Within r2SCAN+rVV10, the clean IrO2(110) surface with an adsorbed Rh_3 cluster (lowest-energy structure lying parallel to the surface) (remark: may include a change of the surface itself; the thin slab distorts) is found to have a min. d(Rh–Rh), intracluster of 2.48 Å, a closest contact with a surface O atom of 2.00 Å, a net Bader charge of the cluster of 1.20 e, a cluster net spin magnetic moment from Hirshfeld analysis of 3.5 μB and a metal–support adhesion energy of the whole cluster, with the free cluster held in its adsorbed shape (positive if bound) of 7.99 eV.